crystal; space group; method; calculated min. direct gap [eV]
P4Se4Br3Cl; Cm; HISS; 1.629